{"formula": "TiSn2PtSe8", "sg": "P2/m", "xc": "r2SCAN+rVV10", "density of states within about 0.4 eV of the Fermi energy [states/eV per atom]": 0.243}